DFT results

transition state for the gas-phase ligand-exchange reaction MoF6 + Al(CH3)2Cl → MoClF5 + Al(CH3)2F, singlet pathway, elementary step 2 of 2; ωB97X-D3(BJ); Al–F distance (bond formed in the reaction) 1.69 Å; bond order (Mayer) of the Al–F bond formed on going from reactants to products 0.92
transition state for the gas-phase ligand-exchange reaction AlF3 + SiH2Cl2 → AlHF2 + SiHCl2F, singlet pathway; ωB97X-D3(BJ); r(Al–F) for the bond being broken 1.78 Å; Mayer bond order of the scissile aluminum–fluorine bond 0.65; r(Si–H) for the bond being broken 1.68 Å; Mayer bond order of the scissile silicon–hydrogen bond 0.49; forming Al–H bond length 1.67 Å; Mayer bond order of the forming Al-H bond 0.48
vapor-phase conversion of RuOF4 and Al(CH3)3 into RuO(CH3)F3 and Al(CH3)2F by exchange of ligands; ωB97X-D3(BJ); Al–F internuclear separation for the new bond in the second-listed product 1.67 Å; Mayer bond order of the second product's new aluminum–fluorine bond 1.06; net charge on Al in the second product from Hirshfeld population analysis 0.65 e
intermediate complex in the ligand exchange AlF3 + AlH(CH3)2 → AlHF2 + Al(CH3)2F in the gas phase, singlet, with both the reactant and the product bonds; ωB97X-D3(BJ); Al–F distance (bond formed in the reaction) 1.86 Å; bond order (Mayer) of the Al–F bond formed on going from reactants to products 0.52
an intermediate of the gas-phase ligand exchange TiF4 + AlH(CH3)2 → TiHF3 + Al(CH3)2F, singlet, with both the old and the new bonds; ωB97X-D3(BJ); Al–F distance (bond formed in the reaction) 1.80 Å; bond order (Mayer) of the Al–F bond formed on going from reactants to products 0.60
gaseous AlF3(NCMe)⁻, doublet, anion of: (acetonitrile)trifluoroaluminium; ωB97X-D3(BJ); distance from the aluminum centre to a ligand fluorine atom 1.694 Å; Al–N separation 1.857 Å; smallest angle subtended at aluminum by two bonded fluorine atoms 109 deg; largest fluorine–aluminum–fluorine bond angle 110 deg; F-Al-N bond angle (min.) 108 deg; largest ∠F–Al–N 112 deg
product-side complex on the gas-phase ligand-exchange pathway from RuF5 + AlH3 to RuHF4 + AlH2F, on the quartet potential energy surface; ωB97X-V (remark: a structure keeps a stray imaginary mode); Al–F distance (bond formed in the reaction) 1.65 Å; bond order (Mayer) of the Al–F bond formed on going from reactants to products 1.11
an intermediate of the gas-phase ligand exchange NbF5 + Al(CH3)2Cl → NbClF4 + Al(CH3)2F, singlet, with both the old and the new bonds; ωB97X-D3(BJ); Al–F distance (bond formed in the reaction) 1.84 Å; bond order (Mayer) of the Al–F bond formed on going from reactants to products 0.53
product-side complex on the gas-phase ligand-exchange pathway from AlF3 + Al(CH3)3 to Al(CH3)F2 + Al(CH3)2F, 2S+1 = 1; ωB97X-D3(BJ); Al-F bond length (bond that breaks during the reaction) 1.81 Å; MBO(Al–F) for the bond broken during the reaction 0.61; Al-C bond length (bond that breaks during the reaction) 4.15 Å; MBO(Al–C) for the bond broken during the reaction 0.00; Al–C distance (bond formed in the reaction) 1.92 Å; bond order (Mayer) of the Al–C bond formed on going from reactants to products 1.15
product-side complex on the gas-phase ligand-exchange pathway from IrF6 + Al(C2H5)3 to Ir(C2H5)F5 + Al(C2H5)2F, on the quartet potential energy surface; ωB97X-D3(BJ); Al–F distance (bond formed in the reaction) 1.67 Å; bond order (Mayer) of the Al–F bond formed on going from reactants to products 1.07
the reactant complex of the gas-phase ligand exchange GaF3 + AlH(CH3)2 → GaHF2 + Al(CH3)2F, singlet; ωB97X-D3(BJ); Al–F distance (bond formed in the reaction) 1.76 Å; bond order (Mayer) of the Al–F bond formed on going from reactants to products 0.71
pre-reactive complex for gas-phase ligand exchange between RuOF4 and AlH3 to form RuH(O)F3 and AlH2F, 2S+1 = 1; ωB97X-D3(BJ); Al–F distance (bond formed in the reaction) 1.99 Å; bond order (Mayer) of the Al–F bond formed on going from reactants to products 0.30